First-principles data

DFT-r2SCAN gives the (221) TaMn3 surface [Fm-3m, no. 225] a work function of 3.9 eV. DFT-r2SCAN gives Tm2GeS [R-3m, no. 166] an energy of formation of -1.7 eV per atom. r2SCAN+rVV10 gives the (010) CuSn2As3 surface [Cc, no. 9] a work function of 4.7 eV. r2SCANh predicts that MnGeN2 [Pna21] has an energy of formation of -0.5 eV per atom. DFT-r2SCAN gives Ti6Co5Cu [Immm] a density of 6.60 g/cm³, an energy above competing phases of 27 meV/atom, a cohesive energy of 4.97 eV/atom and a states at Fermi level of 0.64 per eV per atom. r2SCAN+D4 gives Bi4GeTe7 [P-3m1, no. 164] a density of 7.36 g/cm³ and an energy above competing phases of 15 meV/atom. Measurements on Bi4GeTe7 (P-3m1) find a density of 7.638 g/cm³ (trigonal, from X-ray cell). r2SCAN+rVV10 predicts that Nb5In2 [C2/m, no. 12] has a bulk modulus of 156 GPa. an optimally tuned hybrid (PBE-based) gives K2ZnBr4 [P21/m] a tuned share of exact exchange at short range of 49.3 % and a spread of the Wannier function that it's tuned on of 1.78 Å². DFT-r2SCAN predicts that the (22-1) Fe2Al surface [C2/m, no. 12] has a work function of 4.6 eV. DFT-r2SCAN predicts that the (011) Y2OsC2 surface [Pnma, no. 62] has a work function of 2.6 eV. DFT-r2SCAN gives CaAg5In7 [Imm2, no. 44] a density of 8.08 g/cm³, an energy above competing phases of 20 meV/atom, a cohesive energy of 2.73 eV/atom and a states at Fermi level of 0.29 per eV per atom. r2SCAN+rVV10 predicts that La4PS3 [I4/mmm, no. 139] has a net moment of 0.0 μB per atom.